First-principles data

When NaLi3N12 (space group C2/m) is calculated with HSE06 (remark: doubtful: it includes the strain energy of another functional's geometry), the alloy formation enthalpy from the C2/m parent compounds LiN3 and NaN3 is 11.87 meV atom⁻¹.